{"compound": "aqueous cleavage of the In-O bond of [In(OH)3-OSi(OH)3]⁻ (a cluster model of a silicate of In) by acid hydrolysis with H3O⁺", "system": "3 additional explicit water molecules, 1 M etchant, hydrolysis", "method": "ωB97M-V/SMD//B3LYP-D4", "remark": "this method missed its lab check; includes the metal's uptake of water; the metal may hold too few waters; forms with a further bridge, which can be much lower, were left out", "relative electronic energy of the pre-reactive complex (separated reactants set to zero) [kJ/mol]": -135.5, "transition-state electronic energy for In–O bond cleavage relative to separated reactants [kJ/mol]": -97.9, "electronic energy of the product complex relative to the isolated reactants [kJ/mol]": -115.6}
{"compound": "the aqueous cleavage of the Ge-Ge bond of Ge(GeH3)2(OH)-GeH3 (a cluster model of germanium) by HF", "system": "3 further explicit waters, etchant at 1 mol/L, direct path with no adduct", "method": "ωB97M-V/SMD//B3LYP-D4", "remark": "this method missed its lab check", "relative electronic energy of the pre-reactive complex (separated reactants set to zero) [kJ/mol]": -36.9, "electronic energy of the first transition state relative to the separated reactants (Ge-F forms, Ge-Ge breaks and 2 H transfers) [kJ/mol]": 80.3, "ΔE_elec(separated reactants → IM, bond cleaved, new group on the centre) [kJ/mol]": 78.7, "electronic energy of the hydrogen-transfer transition state (TS2) referenced to the infinitely separated reactants [kJ/mol]": 80.1, "electronic energy of the product complex relative to the isolated reactants [kJ/mol]": -49.2}
{"compound": "the aqueous cleavage of the Si-N bond of Si(OH)-NH at a corner of the cage Si4(NH)6, whose other corners bear H (a cluster model of silicon nitride) by HF with H3O⁺", "system": "3 further explicit waters, etchant at 1 mol/L, its parts already together, direct path with no adduct", "method": "ωB97M-V/SMD//B3LYP-D4", "remark": "this method missed its lab check", "relative electronic energy of the pre-reactive complex (separated reactants set to zero) [kJ/mol]": -98.4, "electronic energy of the transition state relative to the separated reactants (Si-F forms and Si-N breaks) [kJ/mol]": -90.4, "electronic energy of the product complex relative to the isolated reactants [kJ/mol]": -227.1}
{"compound": "aqueous cleavage of the Si-O bond of SiF3-OAs(OH)2 (a cluster model of arsenic-doped oxide) by water (helped by H3PO4)", "system": "with 3 extra explicit water molecules and 1 M etchant, via an associative route", "method": "ωB97M-V/SMD//B3LYP-D4", "remark": "this method missed its lab check", "relative electronic energy of the pre-reactive complex (separated reactants set to zero) [kJ/mol]": -37.6, "electronic energy of TS1 (Si–O bond formation) relative to the isolated reactants [kJ/mol]": -37.2, "electronic energy of INT1 (adduct) relative to the isolated reactants [kJ/mol]": -54.3, "electronic energy of the hydrogen-transfer transition state (TS2) referenced to the infinitely separated reactants [kJ/mol]": -23.4, "electronic energy of the adduct intermediate IM2 with respect to the separated reactants [kJ/mol]": -55.9, "ΔEel of the H-transfer transition state TS3 vs. separated reactants [kJ/mol]": -30.5}
{"compound": "the aqueous cleavage of the Si-Cl bond of SiH3-Cl by OH⁻", "system": "3 further explicit waters, etchant at 1 mol/L, direct path with no adduct", "method": "ωB97M-V/SMD//B3LYP-D4", "remark": "this method missed its lab check", "relative electronic energy of the pre-reactive complex (separated reactants set to zero) [kJ/mol]": -14.1, "electronic energy of the product complex relative to the isolated reactants [kJ/mol]": -155.0}
{"compound": "joint attack of HF and H₃O⁺ in water that cleaves the Ge–O bond of Ge(OH)₂F-OSiH₃ (a molecular model of SiGe oxide)", "system": "associative reaction path, 1 M etchant as a preformed complex, 3 added explicit waters", "method": "ωB97M-V/SMD//B3LYP-D4", "remark": "this method missed its lab check", "relative electronic energy of the pre-reactive complex (separated reactants set to zero) [kJ/mol]": -40.6, "electronic energy of the first transition state (Ge–F bond formation with hydrogen transfer) with respect to the isolated reactants [kJ/mol]": -38.4, "electronic energy of INT1 (adduct) relative to the isolated reactants [kJ/mol]": -75.8, "electronic energy of the hydrogen-transfer transition state (TS2) referenced to the infinitely separated reactants [kJ/mol]": -65.7, "electronic energy of the adduct intermediate IM2 with respect to the separated reactants [kJ/mol]": -82.8, "electronic energy of the third transition state relative to the separated reactants (Ge-O forms and H transfer) [kJ/mol]": -50.6}
{"compound": "aqueous oxidation of the Si-Si bond of Si(AsH2)(SiH3)(OH)-SiH3 (a cluster model of silicon with arsenic) by HO2⁻", "system": "stepwise oxidation mechanism, 3 additional explicit waters, etchant concentration 1 mol/L", "method": "ωB97M-V/SMD//B3LYP-D4", "remark": "this method missed its lab check", "relative electronic energy of the pre-reactive complex (separated reactants set to zero) [kJ/mol]": -72.7, "electronic energy of TS1 (Si–O bond formation) relative to the isolated reactants [kJ/mol]": -46.5, "electronic energy of the intermediate adduct with respect to the isolated reactants [kJ/mol]": -72.7, "electronic energy of the second transition state relative to the separated reactants (Si-O forms, Si-Si breaks, O-O breaks and H transfer) [kJ/mol]": -45.3, "electronic energy of the product complex relative to the isolated reactants [kJ/mol]": -596.6}
{"compound": "aqueous-phase Si–N bond breaking by HCl in silicon nitride modeled by the Si(NHSiH₃)₃-NH₂ cluster", "system": "associative reaction path, 1 M etchant as a preformed complex, 3 added explicit waters", "method": "ωB97M-V/SMD//B3LYP-D4", "remark": "this method missed its lab check", "relative electronic energy of the pre-reactive complex (separated reactants set to zero) [kJ/mol]": -88.7, "electronic energy of TS1 (Si–Cl bond formation) relative to the isolated reactants [kJ/mol]": -59.9, "electronic energy of the intermediate adduct with respect to the isolated reactants [kJ/mol]": -74.6, "Eel(TS2, Si–N cleavage) − Eel(separated reactants) [kJ/mol]": -34.8, "electronic energy of the product complex relative to the isolated reactants [kJ/mol]": -49.3}
{"compound": "aqueous cleavage of the Zn-O bond of Zn(OH)(H2O)2-OZn(OH)(H2O)2 (a cluster model of an oxide of In, Ga, Zn or Sn, such as IGZO or ITO) by HF with H3O⁺", "system": "with 3 extra waters treated explicitly, 1 mol L⁻¹ preassembled etchant, metal first coordinates the incoming group", "method": "ωB97M-V/SMD//B3LYP-D4", "remark": "this method missed its lab check; includes the metal's uptake of water; the metal may hold too few waters; forms with a further bridge, which can be much lower, were left out", "relative electronic energy of the pre-reactive complex (separated reactants set to zero) [kJ/mol]": -182.0, "electronic energy of TS1 (Zn–F bond formation) relative to the isolated reactants [kJ/mol]": -175.5, "electronic energy change from separated reactants to the intermediate in which the metal has gained a ligand other than water and the bond is still intact [kJ/mol]": -187.5, "Eel(TS2, Zn–O cleavage) − Eel(separated reactants) [kJ/mol]": -156.2, "electronic energy of the product complex relative to the isolated reactants [kJ/mol]": -170.2}
{"compound": "the aqueous cleavage of the Si-Ge bond of Si(GeH3)(OH)2-GeH3 (a cluster model of SiGe) by two HF", "system": "3 further explicit waters, etchant at 1 mol/L, its parts already together, associative path", "method": "ωB97M-V/SMD//B3LYP-D4", "remark": "this method missed its lab check", "relative electronic energy of the pre-reactive complex (separated reactants set to zero) [kJ/mol]": -34.5, "electronic energy of TS1 (Si–F bond formation) relative to the isolated reactants [kJ/mol]": -8.4, "electronic energy of INT1 (adduct) relative to the isolated reactants [kJ/mol]": -23.9, "Eel(TS2, Si–Ge cleavage) − Eel(separated reactants) [kJ/mol]": -1.7, "electronic energy of the post-cleavage intermediate Int2 (new ligand on the central atom) relative to the separated-reactant asymptote [kJ/mol]": -12.0, "E_rel of TS3 (2 H transfers, electronic energy, zero at isolated reactants) [kJ/mol]": 0.5}
{"compound": "aqueous cleavage of the Sn-O bond of Sn(OH)3-OSi(OH)3 (a cluster model of a silicate of Sn) by acid hydrolysis with H3O⁺", "system": "3 additional explicit water molecules, 1 M etchant, hydrolysis", "method": "ωB97M-V/SMD//B3LYP-D4", "remark": "this method missed its lab check; includes the metal's uptake of water; the metal may hold too few waters; forms with a further bridge, which can be much lower, were left out", "relative electronic energy of the pre-reactive complex (separated reactants set to zero) [kJ/mol]": -126.6, "transition-state electronic energy for Sn–O bond cleavage relative to separated reactants [kJ/mol]": -80.6, "electronic energy of the product complex relative to the isolated reactants [kJ/mol]": -89.6}
{"compound": "Si–Cl bond cleavage in SiCl₂(OH)-Cl by OH⁻ in aqueous solution", "system": "with 3 extra explicit water molecules and 1 M etchant, via an associative route", "method": "ωB97M-V/SMD//B3LYP-D4", "remark": "this method missed its lab check", "relative electronic energy of the pre-reactive complex (separated reactants set to zero) [kJ/mol]": -123.3, "electronic energy of TS1 (Si–O bond formation) relative to the isolated reactants [kJ/mol]": -73.2, "electronic energy of the intermediate adduct with respect to the isolated reactants [kJ/mol]": -75.0, "ΔEel(TS2, Si–Cl cleavage + 3 H transfers) vs. separated reactants [kJ/mol]": -58.5, "electronic energy of the product complex relative to the isolated reactants [kJ/mol]": -206.9}
{"compound": "Si-N bond breaking by F⁻(aq) in SiCN modeled as a Si(NH₂)₃-N(CH₃)SiH₃ cluster", "system": "with 3 extra explicit water molecules and 1 M etchant, via an associative route", "method": "ωB97M-V/SMD//B3LYP-D4", "remark": "this method missed its lab check", "relative electronic energy of the pre-reactive complex (separated reactants set to zero) [kJ/mol]": -42.3, "electronic energy of TS1 (Si–F bond formation) relative to the isolated reactants [kJ/mol]": -8.5, "electronic energy of INT1 (adduct) relative to the isolated reactants [kJ/mol]": -33.4, "electronic energy of the hydrogen-transfer transition state (TS2) referenced to the infinitely separated reactants [kJ/mol]": -1.0, "electronic energy of the adduct intermediate IM2 with respect to the separated reactants [kJ/mol]": -12.2, "electronic energy of the third saddle point (Si-N breaking) relative to the separated-reactant limit [kJ/mol]": 1.5}
{"compound": "aqueous cleavage of the Si-O bond of Si(CH3)3-OSi(OH)3 (a cluster model of a silylated oxide or low-k film) by NH2OH (by its O)", "system": "3 more waters included explicitly, 1 mol dm⁻³ etchant, proceeds directly with no adduct", "method": "ωB97M-V/SMD//B3LYP-D4", "remark": "this method missed its lab check", "relative electronic energy of the pre-reactive complex (separated reactants set to zero) [kJ/mol]": -51.9, "electronic energy of the transition state relative to the separated reactants (Si-O forms and Si-O breaks) [kJ/mol]": 59.5, "electronic energy of the product complex relative to the isolated reactants [kJ/mol]": -28.0}
{"compound": "the aqueous cleavage of the Ge-O bond of Ge(OH)3-OSi(OH)3 (a cluster model of SiGe's oxide) by HF", "system": "3 further explicit waters, etchant at 1 mol/L, associative path", "method": "ωB97M-V/SMD//B3LYP-D4", "remark": "this method missed its lab check", "relative electronic energy of the pre-reactive complex (separated reactants set to zero) [kJ/mol]": -57.5, "electronic energy of TS1 (Ge–F bond formation) relative to the isolated reactants [kJ/mol]": -40.6, "electronic energy of INT1 (adduct) relative to the isolated reactants [kJ/mol]": -65.5, "electronic energy of the hydrogen-transfer transition state (TS2) referenced to the infinitely separated reactants [kJ/mol]": -51.0, "electronic energy of the adduct intermediate IM2 with respect to the separated reactants [kJ/mol]": -54.9, "electronic energy of the third saddle point (Ge-O breaking) relative to the separated-reactant limit [kJ/mol]": -47.3}
{"compound": "the aqueous cleavage of the Nb-N bond of NbO(OH)2-NHNbO(OH)2 (a cluster model of the oxidised surface of a nitride of Nb) by H2O2 (keeping its O-O bond)", "system": "3 further explicit waters, etchant at 1 mol/L, a path on which the metal first binds the new group", "method": "ωB97M-V/SMD//B3LYP-D4", "remark": "this method missed its lab check; includes the metal's uptake of water; the metal may hold too few waters; forms with a further bridge, which can be much lower, were left out", "relative electronic energy of the pre-reactive complex (separated reactants set to zero) [kJ/mol]": -132.7, "electronic energy of TS1 (Nb–O bond formation) relative to the isolated reactants [kJ/mol]": -128.5, "Eel(INT1, bond intact, new non-water group on the metal) − Eel(separated reactants) [kJ/mol]": -139.2, "electronic energy of the hydrogen-transfer transition state (TS2) referenced to the infinitely separated reactants [kJ/mol]": -110.6, "Eel(INT2) − Eel(separated reactants) with the bond intact and a new non-H2O ligand on the metal [kJ/mol]": -123.4, "electronic energy of the product complex relative to the isolated reactants [kJ/mol]": -222.4}
{"compound": "OH⁻ attack on the germanium model cluster GeH(GeH₃)₂-H in water with cleavage of the Ge–H bond", "system": "6 more waters included explicitly, 1 mol dm⁻³ etchant, proceeds directly with no adduct", "method": "ωB97M-V/SMD//B3LYP-D4", "remark": "this method missed its lab check", "relative electronic energy of the pre-reactive complex (separated reactants set to zero) [kJ/mol]": -28.7, "ΔE_elec(separated reactants → IM, bond cleaved, new group on the centre) [kJ/mol]": 57.8, "electronic energy of the hydrogen-transfer transition state (TS2) referenced to the infinitely separated reactants [kJ/mol]": 71.3, "electronic energy of the product complex relative to the isolated reactants [kJ/mol]": -7.5}
{"compound": "the aqueous cleavage of the P-O bond of PO(OH)2-OSi(OH)3 (a cluster model of phosphosilicate glass) by acid hydrolysis with H3O⁺", "system": "3 further explicit waters, etchant at 1 mol/L, associative path", "method": "ωB97M-V/SMD//B3LYP-D4", "remark": "this method missed its lab check; probably too high, as the hydronium must stay beside the bond", "relative electronic energy of the pre-reactive complex (separated reactants set to zero) [kJ/mol]": -66.9, "electronic energy of the first transition state (P–O bond formation with hydrogen transfer) with respect to the isolated reactants [kJ/mol]": 32.2, "electronic energy of the intermediate adduct with respect to the isolated reactants [kJ/mol]": 26.4, "ΔEel(TS2, P–O cleavage + 2 H transfers) vs. separated reactants [kJ/mol]": 49.1, "electronic energy of the product complex relative to the isolated reactants [kJ/mol]": -59.2}
{"compound": "aqueous cleavage of the Ge-S bond of Ge(OH)3-SGeH3 (a cluster model of sulfur-passivated germanium) by HF with H3O⁺", "system": "associative reaction path, 1 M etchant as a preformed complex, 3 added explicit waters", "method": "ωB97M-V/SMD//B3LYP-D4", "remark": "this method missed its lab check", "relative electronic energy of the pre-reactive complex (separated reactants set to zero) [kJ/mol]": -49.3, "electronic energy of the first transition state (Ge–F bond formation with hydrogen transfer) with respect to the isolated reactants [kJ/mol]": -32.4, "electronic energy of INT1 (adduct) relative to the isolated reactants [kJ/mol]": -38.1, "electronic energy of the hydrogen-transfer transition state (TS2) referenced to the infinitely separated reactants [kJ/mol]": -1.2, "electronic energy of the adduct intermediate IM2 with respect to the separated reactants [kJ/mol]": -16.3, "electronic energy of the third saddle point (Ge-S breaking) relative to the separated-reactant limit [kJ/mol]": -15.5}
{"compound": "aqueous cleavage of the Si-O bond of SiF3-OSO2OH (a cluster model of SiO2 in sulfuric acid) by HF with H3O⁺", "system": "associative reaction path, 1 M etchant as a preformed complex, 3 added explicit waters", "method": "ωB97M-V/SMD//B3LYP-D4", "remark": "this method missed its lab check", "relative electronic energy of the pre-reactive complex (separated reactants set to zero) [kJ/mol]": -80.2, "electronic energy of the first transition state (Si–F bond formation with hydrogen transfer) with respect to the isolated reactants [kJ/mol]": -62.9, "electronic energy of the intermediate adduct with respect to the isolated reactants [kJ/mol]": -106.7, "Eel(TS2, Si–O cleavage) − Eel(separated reactants) [kJ/mol]": -106.2, "electronic energy of the product complex relative to the isolated reactants [kJ/mol]": -109.4}
{"compound": "wet-etch step in which HF and H₃O⁺ in water jointly break the Si-N bond of the SiCN cluster model Si(NH₂)₃-NHSi(CH₃)₃", "system": "associative reaction path, 1 M etchant as a preformed complex, 3 added explicit waters", "method": "ωB97M-V/SMD//B3LYP-D4", "remark": "this method missed its lab check", "relative electronic energy of the pre-reactive complex (separated reactants set to zero) [kJ/mol]": -121.5, "electronic energy of TS1 (Si–F bond formation) relative to the isolated reactants [kJ/mol]": -110.8, "electronic energy of INT1 (adduct) relative to the isolated reactants [kJ/mol]": -207.3, "E_elec of the Si–O bond-forming transition state TS2 relative to the sum of the isolated reactant energies [kJ/mol]": -155.9, "electronic energy of the adduct intermediate IM2 with respect to the separated reactants [kJ/mol]": -180.1, "E_rel of TS3 (2 H transfers, electronic energy, zero at isolated reactants) [kJ/mol]": -160.3}
{"compound": "hydrolytic cleavage of the silicon–nitrogen bond of the SiCN model compound Si(CH₃)(OH)₂-NHSiH₃ by H2O in an aqueous medium", "system": "pure water, 3 explicit water molecules added, via the associative pathway", "method": "ωB97M-V/SMD//B3LYP-D4", "remark": "this method missed its lab check", "relative electronic energy of the pre-reactive complex (separated reactants set to zero) [kJ/mol]": -40.1, "electronic energy of the first transition state (Si–O bond formation with hydrogen transfer) with respect to the isolated reactants [kJ/mol]": 40.6, "electronic energy of the intermediate adduct with respect to the isolated reactants [kJ/mol]": 35.4, "ΔEel(TS2, Si–N cleavage + 2 H transfers) vs. separated reactants [kJ/mol]": 40.8, "electronic energy of the product complex relative to the isolated reactants [kJ/mol]": -70.5}
{"compound": "Ge-Sn bond breaking by F⁻(aq) in GeSn modeled as a GeH₃-SnH₃ cluster", "system": "3 more waters included explicitly, 1 mol dm⁻³ etchant, proceeds directly with no adduct", "method": "ωB97M-V/SMD//B3LYP-D4", "remark": "this method missed its lab check", "relative electronic energy of the pre-reactive complex (separated reactants set to zero) [kJ/mol]": -21.7, "electronic energy of the first transition state relative to the separated reactants (Ge-F forms, Ge-O forms and Ge-Sn breaks) [kJ/mol]": 62.0, "ΔE_elec(separated reactants → IM, bond cleaved, new group on the centre) [kJ/mol]": 44.5, "electronic energy of the hydrogen-transfer transition state (TS2) referenced to the infinitely separated reactants [kJ/mol]": 109.0, "electronic energy of the product complex relative to the isolated reactants [kJ/mol]": 26.8}
{"compound": "Si–C bond cleavage by aqueous HF₂⁻ in the low-k organosilicate cluster model Si(OH)₂F-CH₃", "system": "3 more waters included explicitly, 1 mol dm⁻³ etchant, proceeds directly with no adduct", "method": "ωB97M-V/SMD//B3LYP-D4", "remark": "this method missed its lab check", "relative electronic energy of the pre-reactive complex (separated reactants set to zero) [kJ/mol]": -54.0, "electronic energy of the transition state relative to the separated reactants (Si-F forms, Si-C breaks and H transfer) [kJ/mol]": 79.8, "electronic energy of the product complex relative to the isolated reactants [kJ/mol]": -165.2}